Calculated properties

monoclinic ordered In0.5Ga0.5AlO3 (Cm), neutral O vacancy (VO) (next to 1 Ga), 30-site supercell / HSE06 / computed widest gap near the Fermi level 3.573 eV / computed gap between filled and empty levels 3.573 eV
HfTi2VO8 (P2/m), neutral O vacancy (next to 2 Ti and 1 V), 24-atom cell / PBEsol / computed widest gap near the Fermi level 1.776 eV / computed gap between filled and empty levels 0.000 eV
As2Se3 (C2/m), neutral Se vacancy (site 1 of 3), 30-atom cell / r2SCAN+D3(BJ) / computed widest gap near the Fermi level 0.924 eV / computed gap between filled and empty levels 0.924 eV; vs measured: undoped As2Se3 (amorphous): optical gap 1.8 eV (approximate)
orthorhombic InAl2P2As (Imm2), Cd atom occupying an In lattice site (CdIn), 1 out of 5 / PBE / computed widest gap near the Fermi level 1.036 eV / computed gap between filled and empty levels 0.000 eV
Sb2SeTe2, sheet / PBE / computed widest gap near the Fermi level 0.766 eV / computed gap between filled and empty levels 0.766 eV
orthorhombic InGaAlP3 (C2221), Sn atom occupying a Ga lattice site (SnGa), 1 out of 4 / PBEsol / computed widest gap near the Fermi level 1.131 eV / computed gap between filled and empty levels 0.000 eV
rhombohedral ZrSiC2 (R3m), B atom occupying a C lattice site (BC) (next to 1 Si), +3.6% biaxial strain in the (0001) plane (indexed on the ordered cell), 1 in 14 / HSE06 / computed widest gap near the Fermi level 1.106 eV / computed gap between filled and empty levels 0.000 eV / net spin moment of the cell 1 μB / largest spin moment on one atom 0.265 μB
CdZn4S4Se (Imm2), neutral Zn vacancy (site 4 of 4), 30-atom cell / PBE (remark: doubtful: the moment doesn't fit the electron count, so bands are partly filled on this k-mesh) / computed widest gap near the Fermi level 1.544 eV / computed gap between filled and empty levels 0.000 eV
trigonal GaAl2PAs2 (P3m1) / r2SCAN / computed widest gap near the Fermi level 1.705 eV / computed gap between filled and empty levels 1.705 eV
trigonal Sc2Ge2Te5 (P-3m1) / PBEsol / computed widest gap near the Fermi level 0.619 eV / computed gap between filled and empty levels 0.619 eV
rhombohedral indium trifluoride (R-3c), Sn atom occupying an In lattice site (SnIn), 12.5% Sn substitution / r2SCAN / computed widest gap near the Fermi level 4.414 eV / computed gap between filled and empty levels 0.000 eV; vs measured: undoped InF3 (R-3c): band gap 8.2 eV
rhombohedral ordered MgS0.5Se0.5 (R3m), neutral S vacancy (VS) (site 2 of 2), 32-site supercell / PBE / computed widest gap near the Fermi level 1.455 eV / computed gap between filled and empty levels 1.455 eV
trigonal ordered SnSe0.5S1.5 (P-3m1), neutral Se-on-Sn antisite (SeSn) (next to 4 S and 2 Se), 36-site supercell / HSE06@PBE / computed widest gap near the Fermi level 1.830 eV / computed gap between filled and empty levels 1.830 eV
trigonal GeSi5 (P3m1) / HSE06 / computed widest gap near the Fermi level 0.990 eV / computed gap between filled and empty levels 0.990 eV
tetragonal cadmium indium oxide (I41/amd), Si atom occupying an In lattice site (SiIn), 1 out of 8 / PBE / computed widest gap near the Fermi level 0.723 eV / computed gap between filled and empty levels 0.000 eV
rhombohedral ordered Cd0.25Zn0.75S0.75Se0.25 (R3m), Sb atom occupying a Cd lattice site (SbCd), 1 out of 4 / HSE06@PBE / computed widest gap near the Fermi level 1.192 eV / computed gap between filled and empty levels 0.807 eV / net spin moment of the cell 1 μB / largest spin moment on one atom 0.227 μB